Computed values

Cs3Pb2F7 (cesium lead fluoride) in No. 36 by r²SCAN -> max. piezoelectric shear coefficient d_shear 64.9 pC/N, highest piezoelectric coupling k² for thickness-shear vibration 23.1 %
BaMgH4 (barium magnesium hydride) in No. 63 by a symmetry test for piezoelectricity -> max. piezoelectric shear coefficient d_shear 0.0 pC/N